Relaxed structures from a DFT study of these cases:
- triethylaluminium adsorbed on a full inhibitor layer of butanethiol (bound by BuSH → C4H9S* + ½ H2; 6.1 per nm²) on bare Cu(111)
- the reaction [C4H9S]* + AlEt3 → Et* + [C4H9S]AlEt2 (AlEt3 = triethylaluminium) at a full inhibitor layer of butanethiol (bound by BuSH → C4H9S* + ½ H2; 6.1 per nm²) on bare Cu(111)
- the reaction AlEt3 → AlEt2* + Et* (AlEt3 = triethylaluminium) at a full inhibitor layer of butanethiol (bound by BuSH → C4H9S* + ½ H2; 6.1 per nm²) on bare Cu(111)
- the reaction AlEt3 → C6H14Al* + H* (by C-H scission; AlEt3 = triethylaluminium) at a full inhibitor layer of butanethiol (bound by BuSH → C4H9S* + ½ H2; 6.1 per nm²) on bare Cu(111)
- triethylaluminium adsorbed on a full inhibitor layer of butanethiol (bound by BuSH → C4H9S* + ½ H2; 6.1 per nm²), less one molecule per cell, on bare Cu(111)
- the reaction [C4H9S]* + AlEt3 → Et* + [C4H9S]AlEt2 (AlEt3 = triethylaluminium) at a full inhibitor layer of butanethiol (bound by BuSH → C4H9S* + ½ H2; 6.1 per nm²), less one molecule per cell, on bare Cu(111)
- the reaction AlEt3 → AlEt2* + Et* (AlEt3 = triethylaluminium) at a full inhibitor layer of butanethiol (bound by BuSH → C4H9S* + ½ H2; 6.1 per nm²), less one molecule per cell, on bare Cu(111)
- the reaction AlEt3 → C6H14Al* + H* (by C-H scission; AlEt3 = triethylaluminium) at a full inhibitor layer of butanethiol (bound by BuSH → C4H9S* + ½ H2; 6.1 per nm²), less one molecule per cell, on bare Cu(111)

They can include metastable forms and reference structures, such as a clean host or a free molecule. Learned potentials proposed many of the starting structures, and made any amorphous part.

A slab (AlC42Cu108H96S9), relaxed in r2SCAN+rVV10 with the first 54 atoms held:
256
Lattice="13.0813 0 0 -6.5407 11.3288 0 0 0 32.5" pbc="T T F"
Cu 2.907 0 6
Cu 7.267 0 6
Cu 11.628 0 6
Cu 0.727 1.259 6
Cu 5.087 1.259 6
Cu 9.448 1.259 6
Cu -1.454 2.518 6
Cu 2.907 2.518 6
Cu 7.267 2.518 6
Cu 0.727 3.776 6
Cu 5.087 3.776 6
Cu 9.448 3.776 6
Cu -1.454 5.035 6
Cu 2.907 5.035 6
Cu 7.267 5.035 6
Cu -3.634 6.294 6
Cu 0.727 6.294 6
Cu 5.087 6.294 6
Cu -1.454 7.553 6
Cu 2.907 7.553 6
Cu 7.267 7.553 6
Cu -3.634 8.811 6
Cu 0.727 8.811 6
Cu 5.087 8.811 6
Cu -5.814 10.07 6
Cu -1.453 10.07 6
Cu 2.907 10.07 6
Cu 1.454 0 8.056
Cu 5.814 0 8.056
Cu 10.174 0 8.056
Cu -0.727 1.259 8.056
Cu 3.634 1.259 8.056
Cu 7.994 1.259 8.056
Cu 1.454 2.518 8.056
Cu 5.814 2.518 8.056
Cu 10.174 2.518 8.056
Cu -0.727 3.776 8.056
Cu 3.634 3.776 8.056
Cu 7.994 3.776 8.056
Cu -2.907 5.035 8.056
Cu 1.454 5.035 8.056
Cu 5.814 5.035 8.056
Cu -0.727 6.294 8.056
Cu 3.634 6.294 8.056
Cu 7.994 6.294 8.056
Cu -2.907 7.553 8.056
Cu 1.454 7.553 8.056
Cu 5.814 7.553 8.056
Cu -5.087 8.811 8.056
Cu -0.727 8.811 8.056
Cu 3.634 8.811 8.056
Cu -2.907 10.07 8.056
Cu 1.454 10.07 8.056
Cu 5.814 10.07 8.056
Cu 10.889 1.239 10.135
Cu 2.175 1.252 10.14
Cu 6.536 1.254 10.134
Cu 0.006 2.505 10.094
Cu 4.373 2.53 10.11
Cu 8.727 2.51 10.104
Cu 2.191 3.774 10.095
Cu 6.541 3.761 10.1
Cu 10.905 3.755 10.099
Cu -0.011 5.018 10.124
Cu 4.347 5.042 10.104
Cu 8.711 5.011 10.092
Cu -2.169 6.3 10.072
Cu 2.189 6.301 10.107
Cu 6.514 6.289 10.083
Cu -0.016 7.528 10.096
Cu 4.351 7.514 10.101
Cu 8.687 7.535 10.098
Cu -2.206 8.808 10.111
Cu 2.175 8.798 10.116
Cu 6.508 8.772 10.118
Cu -4.358 10.083 10.107
Cu -0.022 10.074 10.103
Cu 4.353 10.055 10.102
Cu -2.179 11.315 10.131
Cu 2.186 11.297 10.112
Cu 6.539 11.308 10.078
Cu -3.623 6.326 12.041
Cu -1.458 2.57 12.139
Cu 2.921 2.579 12.121
Cu 0.733 3.698 12.124
Cu -1.458 5.054 12.14
Cu 2.941 5.06 12.141
Cu 7.303 5.057 12.104
Cu 0.732 6.351 12.142
Cu -3.716 8.783 12.139
Cu 0.712 8.802 12.086
Cu 5.079 8.758 12.119
Cu 7.253 9.991 12.106
Cu 0.73 11.236 12.141
Cu 5.105 11.236 12.134
Cu 0.726 1.197 12.152
Cu 5.117 1.279 12.164
Cu 9.453 1.25 12.156
Cu 7.28 2.589 12.155
Cu 5.1 3.826 12.15
Cu 9.467 3.762 12.156
Cu -1.446 7.546 12.168
Cu 2.923 7.539 12.165
Cu 7.24 7.507 12.249
Cu -1.462 10.075 12.201
Cu 2.927 10.071 12.207
Cu -3.674 11.245 12.208
S 5.543 5.742 13.35
S 3.634 1.248 13.891
S 7.878 1.218 13.882
S 12.251 1.299 13.88
S 1.374 5.017 13.861
S 10.008 5.136 13.991
S -1.516 8.772 14.065
S 3.342 8.789 14.055
Cu -4.033 7.328 14.203
H 5.692 8.309 14.494
H 7.586 4.153 14.772
H 0.527 7.827 14.976
C 4.93 8.895 15.015
H 0.56 9.595 15.004
H 5.236 9.944 14.981
H -1.125 4.277 15.12
C 6.003 5.536 15.117
H 9.748 0.483 15.213
H 0.81 2.487 15.175
H 3.227 4.244 15.19
H -1.181 6.047 15.17
H 3.086 6.023 15.175
C -0.062 8.719 15.207
H 7.334 9.863 15.212
H 6.097 3.392 15.298
C -1.769 5.138 15.311
C 2.537 5.086 15.293
H 6.642 6.396 15.326
H 0.954 0.732 15.37
H 5.52 1.076 15.381
C 8.974 1.238 15.375
C 0.251 1.564 15.353
H 9.45 2.223 15.381
H -4.059 10.255 15.399
C 4.48 0.752 15.462
C 6.743 4.264 15.46
H -2.08 10.988 15.456
H 5.085 5.638 15.696
C -4.874 9.676 15.84
C -4.524 8.2 15.887
H 7.767 7.627 16.39
C 4.755 8.414 16.449
H 4.134 7.513 16.46
H -3.61 8.055 16.483
H 11.814 0.745 16.612
C 8.173 0.975 16.637
H 2.699 1.171 16.584
C -0.603 1.613 16.605
H -1.259 2.49 16.574
H 1.147 4.138 16.618
C 1.756 5.046 16.59
H 1.049 5.881 16.601
C -0.565 8.708 16.641
H 1.241 11.281 16.609
C 3.775 1.341 16.668
H 7.298 1.631 16.661
H 3.913 2.428 16.669
H 10.047 4.161 16.727
C -2.444 5.081 16.665
H -3.159 5.906 16.743
H -1.265 7.876 16.776
H 5.739 8.12 16.835
H -1.145 9.618 16.831
H -5.086 10.102 16.835
C 7.262 4.296 16.898
H 3.235 9.846 16.915
H 8.069 3.57 16.996
H 7.718 5.273 17.09
C 4.155 9.463 17.368
H 4.852 10.306 17.42
H 1.133 7.694 17.498
H 1.263 9.431 17.506
H 5.723 3.043 17.735
C 0.557 8.611 17.666
H 3.318 4.227 17.805
H -0.783 4.296 17.793
C -1.485 5.132 17.848
C 2.656 5.097 17.819
H -0.874 6.038 17.791
H 3.309 5.975 17.756
H 9.88 0.543 17.874
H 0.844 0.713 17.907
C 8.999 1.187 17.903
C 0.23 1.62 17.881
H 9.385 2.213 17.917
H 0.935 2.458 17.854
C 6.203 4 17.945
H 5.365 0.737 18.006
C 4.269 0.75 17.99
H 5.428 4.768 17.967
H -2.588 11.029 18.044
H 6.62 6.77 18.831
H 3.16 8.127 18.761
C 3.885 8.944 18.772
H 6.633 3.946 18.947
C -0.617 1.699 19.142
H -1.254 2.584 19.138
C 1.89 5.129 19.136
C 0.041 8.657 19.096
H 11.816 0.824 19.234
C 8.21 0.918 19.177
H 2.651 1.525 19.217
C 3.743 1.514 19.201
H 4.081 2.553 19.188
H 10.211 4.219 19.248
C -2.234 5.107 19.171
H 1.235 6.002 19.196
H 4.804 8.562 19.223
H 1.305 11.216 19.202
H 7.342 1.578 19.251
H 1.262 4.242 19.253
H -2.877 5.984 19.265
H -0.669 7.85 19.3
H -0.483 9.599 19.281
H 6.622 10.154 19.278
H 3.494 9.729 19.425
H 7.78 5.82 19.722
C 7.065 6.643 19.827
H 0.856 8.582 19.82
H 0.009 1.739 20.036
H -1.555 5.111 20.026
H 2.574 5.166 19.987
H 4.086 1.071 20.138
H 8.825 1.074 20.067
H -5.067 10.852 20.077
C 7.255 10.068 20.167
Al 8.034 8.279 20.29
H 5.445 5.34 20.529
H -2.411 10.153 20.483
C 5.97 6.251 20.834
H 5.212 7.031 20.941
H 6.106 0.126 21.105
S -3.153 8.034 21.36
C 6.41 10.299 21.436
H 5.925 11.279 21.44
H 5.614 9.554 21.536
C -2.532 9.761 21.493
H 6.384 6.066 21.829
H -0.534 9.042 21.779
H -3.271 10.379 22.008
C -1.2 9.788 22.224
C -0.539 11.161 22.156
H 7.017 10.239 22.344
H 1.507 10.473 22.34
H 5.348 0.579 22.62
H 7.827 0.842 22.767
C 0.829 11.182 22.823
H -1.345 9.488 23.267
H 0.758 10.905 23.877

A slab (C34Cu108H77S8), relaxed in r2SCAN+rVV10 with the first 54 atoms held:
227
Lattice="13.0813 0 0 -6.5407 11.3288 0 0 0 32.5" pbc="T T F"
Cu 2.907 0 6
Cu 7.267 0 6
Cu 11.628 0 6
Cu 0.727 1.259 6
Cu 5.087 1.259 6
Cu 9.448 1.259 6
Cu -1.454 2.518 6
Cu 2.907 2.518 6
Cu 7.267 2.518 6
Cu 0.727 3.776 6
Cu 5.087 3.776 6
Cu 9.448 3.776 6
Cu -1.454 5.035 6
Cu 2.907 5.035 6
Cu 7.267 5.035 6
Cu -3.634 6.294 6
Cu 0.727 6.294 6
Cu 5.087 6.294 6
Cu -1.454 7.553 6
Cu 2.907 7.553 6
Cu 7.267 7.553 6
Cu -3.634 8.811 6
Cu 0.727 8.811 6
Cu 5.087 8.811 6
Cu -5.814 10.07 6
Cu -1.453 10.07 6
Cu 2.907 10.07 6
Cu 1.454 0 8.056
Cu 5.814 0 8.056
Cu 10.174 0 8.056
Cu -0.727 1.259 8.056
Cu 3.634 1.259 8.056
Cu 7.994 1.259 8.056
Cu 1.454 2.518 8.056
Cu 5.814 2.518 8.056
Cu 10.174 2.518 8.056
Cu -0.727 3.776 8.056
Cu 3.634 3.776 8.056
Cu 7.994 3.776 8.056
Cu -2.907 5.035 8.056
Cu 1.454 5.035 8.056
Cu 5.814 5.035 8.056
Cu -0.727 6.294 8.056
Cu 3.634 6.294 8.056
Cu 7.994 6.294 8.056
Cu -2.907 7.553 8.056
Cu 1.454 7.553 8.056
Cu 5.814 7.553 8.056
Cu -5.087 8.811 8.056
Cu -0.727 8.811 8.056
Cu 3.634 8.811 8.056
Cu -2.907 10.07 8.056
Cu 1.454 10.07 8.056
Cu 5.814 10.07 8.056
Cu 4.359 0.001 10.123
Cu 6.535 1.249 10.129
Cu 10.886 1.242 10.137
Cu 2.176 1.253 10.14
Cu 0.007 2.509 10.1
Cu 4.377 2.543 10.115
Cu 8.721 2.509 10.097
Cu 10.912 3.744 10.09
Cu 2.186 3.776 10.089
Cu 6.545 3.758 10.11
Cu -0.014 5.024 10.128
Cu 4.347 5.045 10.118
Cu 8.73 5.021 10.12
Cu -2.196 6.287 10.087
Cu 2.188 6.301 10.104
Cu 6.514 6.264 10.061
Cu -0.012 7.533 10.091
Cu 4.36 7.517 10.097
Cu 8.69 7.518 10.124
Cu -2.197 8.809 10.109
Cu 2.172 8.796 10.129
Cu 6.508 8.775 10.107
Cu -4.36 10.09 10.1
Cu -0.018 10.063 10.105
Cu 4.358 10.06 10.093
Cu 2.181 11.296 10.101
Cu 6.534 11.321 10.07
Cu 2.929 2.57 12.11
Cu 0.734 3.697 12.138
Cu 9.477 3.714 12.129
Cu -1.454 5.036 12.133
Cu 2.925 5.037 12.135
Cu 7.349 5.031 12.106
Cu 0.731 6.342 12.135
Cu -1.476 7.523 12.108
Cu 2.948 7.506 12.148
Cu 7.153 7.481 12.145
Cu -3.715 8.811 12.099
Cu 0.738 8.803 12.119
Cu 5.064 8.787 12.129
Cu 7.244 10.002 12.076
Cu 0.725 11.255 12.13
Cu 5.111 11.261 12.136
Cu 0.74 1.201 12.156
Cu 9.45 1.235 12.153
Cu 5.125 1.297 12.157
Cu -1.446 2.54 12.155
Cu 7.278 2.575 12.168
Cu 5.114 3.865 12.179
Cu -3.638 6.382 12.207
Cu -1.496 10.088 12.173
Cu 2.935 10.09 12.173
Cu -3.667 11.27 12.239
S 5.689 5.803 13.391
S 3.724 1.23 13.929
S 7.904 1.226 13.906
S -0.746 1.307 13.93
S 1.418 5.027 13.875
S 10.103 4.989 13.914
S -0.554 8.754 13.984
S 3.402 8.805 13.994
Cu -2.707 8.547 14.256
H 7.931 7.947 14.508
H 5.687 8.343 14.641
H -5.282 10.379 14.898
H 7.637 4.211 15.077
C 4.891 8.937 15.091
H 5.203 9.984 15.061
H 5.613 0.497 15.242
H -1.215 4.016 15.218
C 6.116 5.717 15.178
H -1.067 5.781 15.159
H 3.188 5.888 15.228
C -4.404 8.424 15.156
H 9.77 0.538 15.276
H 1.264 1.065 15.251
H 9.524 2.293 15.314
H 0.651 2.719 15.28
H 3.108 4.11 15.324
C -1.764 4.955 15.314
C 4.537 0.518 15.431
C 9.02 1.324 15.384
C 0.365 1.668 15.369
C 2.521 5.033 15.359
H 6.781 6.566 15.36
H 1.144 8.095 15.525
H -2.365 10.816 15.489
H 6.072 3.608 15.601
C 0.345 8.836 15.595
H 0.809 9.825 15.608
C 6.765 4.453 15.695
H 5.18 5.909 15.702
C -4.964 9.724 15.715
H -4.193 7.7 15.96
H -4.227 10.278 16.305
H 7.248 9.57 16.369
H 4.073 7.516 16.49
C 4.595 8.479 16.51
H 12.326 0.335 16.602
H 7.357 1.866 16.631
H 9.791 4.287 16.646
H 0.913 4.383 16.625
C -2.515 5.057 16.625
C 1.698 5.146 16.63
H 1.178 6.111 16.641
H 7.8 0.177 16.732
C 8.217 1.188 16.666
C 4.182 1.314 16.674
C -0.369 1.358 16.657
H 3.113 1.551 16.667
H 11.835 2.01 16.748
H 4.708 2.275 16.655
H -3.04 6.017 16.661
H -1.008 7.607 16.722
C -0.556 8.603 16.79
H -1.387 9.315 16.778
H 2.795 9.587 16.891
H 5.557 8.294 17.009
C 7.203 4.651 17.149
H 7.905 5.489 17.184
C 3.79 9.47 17.332
H 4.272 10.45 17.259
H 7.765 3.774 17.476
H 1.312 0.739 17.838
H 9.507 2.464 17.823
H -1.112 3.952 17.831
H 5.575 0.261 17.938
C 0.509 1.482 17.898
C 9.044 1.475 17.917
H 0.999 2.462 17.909
H 3.053 4.022 17.852
C -1.637 4.914 17.863
C 2.547 4.993 17.886
H -0.856 5.68 17.853
H 3.34 5.747 17.88
C 4.52 0.559 17.956
H 9.872 0.766 17.983
H 5.591 5.873 17.953
H -2.6 10.957 17.979
H 5.304 4.14 18.064
C 6.073 4.911 18.134
H 1.055 8.028 18.09
C 0.221 8.738 18.096
H 0.679 9.732 18.14
C 3.683 9.065 18.795
H 3.225 8.078 18.901
H 12.318 0.299 19.195
C -0.283 1.282 19.184
C 4.233 1.37 19.213
C 8.211 1.415 19.19
H 7.395 2.143 19.162
H 4.838 2.279 19.241
H 9.885 4.227 19.21
H 0.975 4.336 19.237
H 6.445 4.922 19.162
C -2.444 5.018 19.151
C 1.749 5.105 19.18
H -2.973 5.973 19.204
H 7.761 0.427 19.32
H 3.183 1.67 19.255
H -1.072 2.033 19.281
H 1.25 6.075 19.258
H -1.083 7.517 19.327
C -0.643 8.516 19.33
H 4.672 9.017 19.258
H -1.462 9.238 19.367
H 3.079 9.773 19.369
H -1.805 4.938 20.033
H 4.455 0.798 20.117
H 0.356 1.35 20.066
H 8.816 1.623 20.075
H 2.396 4.992 20.052
H -0.06 8.622 20.247

A molecule (AlC8H19S), relaxed in r2SCAN+rVV10:
29
AlC8H19S
C 3.777 0.86 1.348
C 2.39 0.761 1.97
C 1.31 1.499 1.183
C 1.155 1.054 -0.266
S 0.771 -0.74 -0.424
H 4.528 0.401 1.992
H 3.822 0.349 0.384
H 4.066 1.902 1.188
H 2.413 1.168 2.984
H 2.105 -0.291 2.064
H 0.35 1.387 1.695
H 1.541 2.572 1.172
H 2.078 1.214 -0.823
H 0.375 1.634 -0.759
Al -1.314 -0.762 -1.075
C -2.598 1.695 -0.052
C -2.293 0.918 -1.344
H -3.18 1.097 0.653
H -1.684 1.993 0.466
H -3.17 2.606 -0.247
H -3.233 0.679 -1.856
H -1.745 1.566 -2.038
C -1.165 -3.724 -1.019
C -2.09 -2.538 -1.323
H -0.275 -3.708 -1.652
H -0.815 -3.702 0.014
H -1.661 -4.685 -1.177
H -2.996 -2.599 -0.706
H -2.463 -2.604 -2.353

A slab (AlC38Cu108H87S8), relaxed in r2SCAN+rVV10 with the first 54 atoms held:
242
Lattice="13.0813 0 0 -6.5407 11.3288 0 0 0 30" pbc="T T F"
Cu 2.907 0 6
Cu 7.267 0 6
Cu 11.628 0 6
Cu 0.727 1.259 6
Cu 5.087 1.259 6
Cu 9.448 1.259 6
Cu -1.454 2.518 6
Cu 2.907 2.518 6
Cu 7.267 2.518 6
Cu 0.727 3.776 6
Cu 5.087 3.776 6
Cu 9.448 3.776 6
Cu -1.454 5.035 6
Cu 2.907 5.035 6
Cu 7.267 5.035 6
Cu -3.634 6.294 6
Cu 0.727 6.294 6
Cu 5.087 6.294 6
Cu -1.454 7.553 6
Cu 2.907 7.553 6
Cu 7.267 7.553 6
Cu -3.634 8.811 6
Cu 0.727 8.811 6
Cu 5.087 8.811 6
Cu -5.814 10.07 6
Cu -1.453 10.07 6
Cu 2.907 10.07 6
Cu 1.454 0 8.056
Cu 5.814 0 8.056
Cu 10.174 0 8.056
Cu -0.727 1.259 8.056
Cu 3.634 1.259 8.056
Cu 7.994 1.259 8.056
Cu 1.454 2.518 8.056
Cu 5.814 2.518 8.056
Cu 10.174 2.518 8.056
Cu -0.727 3.776 8.056
Cu 3.634 3.776 8.056
Cu 7.994 3.776 8.056
Cu -2.907 5.035 8.056
Cu 1.454 5.035 8.056
Cu 5.814 5.035 8.056
Cu -0.727 6.294 8.056
Cu 3.634 6.294 8.056
Cu 7.994 6.294 8.056
Cu -2.907 7.553 8.056
Cu 1.454 7.553 8.056
Cu 5.814 7.553 8.056
Cu -5.087 8.811 8.056
Cu -0.727 8.811 8.056
Cu 3.634 8.811 8.056
Cu -2.907 10.07 8.056
Cu 1.454 10.07 8.056
Cu 5.814 10.07 8.056
Cu 2.171 1.248 10.138
Cu 6.528 1.244 10.133
Cu 10.885 1.244 10.137
Cu -0.009 2.502 10.073
Cu 4.358 2.524 10.118
Cu 8.717 2.521 10.102
Cu 2.185 3.747 10.093
Cu 6.521 3.745 10.106
Cu 10.892 3.745 10.094
Cu -0.034 5.023 10.08
Cu 4.356 5.024 10.103
Cu 8.721 5.024 10.103
Cu -2.191 6.302 10.093
Cu 2.184 6.299 10.091
Cu 6.519 6.302 10.104
Cu -0.009 7.544 10.077
Cu 4.357 7.522 10.118
Cu 8.718 7.526 10.105
Cu -2.195 8.805 10.14
Cu 2.168 8.8 10.14
Cu 6.528 8.805 10.134
Cu -4.362 10.062 10.093
Cu 0 10.062 10.103
Cu 4.361 10.063 10.094
Cu -2.177 11.314 10.095
Cu 2.181 11.313 10.093
Cu 6.543 11.312 10.101
Cu 5.09 1.279 12.147
Cu 9.45 1.266 12.148
Cu -1.435 2.565 12.146
Cu 0.724 3.8 12.084
Cu -1.447 5.026 12.104
Cu 2.861 5.025 12.099
Cu 7.284 5.026 12.059
Cu 0.724 6.249 12.084
Cu -1.435 7.486 12.146
Cu 5.088 8.771 12.148
Cu -5.809 10.118 12.144
Cu 2.909 10.115 12.133
Cu -3.63 11.265 12.128
Cu 0.733 11.261 12.138
Cu 5.091 11.259 12.146
Cu 0.727 1.286 12.153
Cu 2.874 2.597 12.191
Cu 7.268 2.583 12.156
Cu 5.086 3.783 12.212
Cu 9.471 3.753 12.177
Cu -3.61 6.3 12.182
Cu 5.085 6.269 12.211
Cu 2.871 7.45 12.189
Cu 7.267 7.469 12.154
Cu -3.632 8.787 12.155
Cu 0.723 8.764 12.162
Cu -1.447 10.117 12.154
S 3.564 1.239 13.886
S 12.277 1.247 13.908
S 7.904 1.261 13.895
S -0.819 8.806 13.923
S 3.551 8.808 13.883
S 7.902 8.792 13.903
S 10.061 5.019 14.023
S 5.013 5.029 14.129
H 7.212 4.155 14.638
H 7.205 5.926 14.627
H -0.881 4.112 14.723
H -0.847 5.887 14.666
C -1.431 5.02 14.988
C 6.658 5.04 14.965
H 1.014 9.648 15.243
H 1.03 0.463 15.259
H 9.751 0.548 15.263
H 5.407 0.588 15.286
H 0.895 2.226 15.308
H 5.165 2.349 15.271
H 9.565 2.312 15.274
H 5.153 7.727 15.29
H -3.528 7.779 15.319
H -3.343 9.542 15.265
H 5.393 9.488 15.27
C 0.329 1.294 15.372
C 4.661 1.383 15.365
C 9.028 1.362 15.361
H 0.891 7.887 15.351
C -4.065 8.73 15.38
C 4.648 8.694 15.366
C 0.317 8.817 15.387
C 6.534 5.049 16.477
C -1.715 5.082 16.475
H 12.023 0.257 16.632
C -0.485 1.193 16.647
C 3.846 1.29 16.641
C 8.224 1.266 16.643
H 3.066 2.058 16.627
C 3.832 8.817 16.639
H -5.421 9.81 16.646
H 3.308 9.781 16.642
H -1.044 9.899 16.641
H 3.328 0.323 16.676
H 7.669 0.319 16.652
H 11.856 2.002 16.676
H 7.469 2.061 16.664
H 8.49 4.216 16.736
H -2.336 5.959 16.692
H 8.453 5.955 16.744
H 3.058 8.043 16.653
H 7.443 8.072 16.691
H -1.237 8.158 16.717
C -4.876 8.858 16.657
C -0.485 8.954 16.667
H -2.303 4.209 16.781
H 5.973 4.168 16.811
H 5.953 5.92 16.804
H 0.157 6.016 16.965
H 0.183 4.273 17.099
C 7.919 5.072 17.111
C -0.436 5.155 17.298
H 3.603 5.661 17.296
H 1.153 0.472 17.841
H 9.892 0.602 17.833
H 5.213 2.428 17.848
H 2.791 4.183 17.771
H -3.21 9.534 17.845
H 1.185 9.658 17.829
H 5.501 0.704 17.895
C 0.373 1.238 17.907
C 9.099 1.357 17.889
C 4.707 1.458 17.89
H 9.608 2.328 17.904
H 5.191 7.725 17.902
H -3.499 7.81 17.938
C 4.694 8.702 17.893
C -4.005 8.783 17.909
C 0.389 8.911 17.917
H 5.495 9.448 17.854
H 0.9 2.199 17.955
H 0.896 7.942 17.971
C 3.158 5.142 18.152
H 2.276 5.712 18.457
C 7.91 5.064 18.631
C -0.732 5.267 18.787
H 7.449 4.153 19.02
H 5.066 4.499 18.957
H 8.925 5.12 19.036
H 7.342 5.909 19.029
H -1.389 6.118 18.985
H 12.099 0.082 19.143
H 7.846 0.182 19.216
C -0.446 1.034 19.175
C 8.303 1.174 19.173
C 3.9 1.36 19.177
H 7.495 1.907 19.233
H 3.079 2.089 19.17
H -1.238 4.37 19.155
C 3.89 8.875 19.176
C -4.801 8.986 19.192
C -0.401 9.151 19.196
H 3.394 9.849 19.202
H -5.272 9.972 19.212
H -0.875 10.136 19.188
H 3.43 0.379 19.291
H 11.891 1.826 19.294
C 4.136 4.958 19.318
H 3.115 8.108 19.256
H 7.483 8.244 19.28
H -1.194 8.409 19.314
H 0.175 5.398 19.379
H 4.461 5.941 19.69
H 0.184 1.033 20.065
H 8.929 1.294 20.059
H 4.53 1.518 20.06
H 4.528 8.802 20.06
H -4.166 8.9 20.076
H 0.241 9.098 20.079
H 1.118 3.285 20.224
Al 3.525 3.899 20.857
H 6.563 2.841 21.085
C 1.628 3.494 21.173
H 1.135 4.403 21.547
H 6.544 4.54 21.515
H 1.852 1.414 21.814
C 6.298 3.54 21.883
C 1.394 2.345 22.163
H 0.332 2.138 22.328
C 4.817 3.423 22.26
H 4.602 2.415 22.636
H 6.967 3.33 22.723
H 1.837 2.562 23.138
H 4.605 4.076 23.12
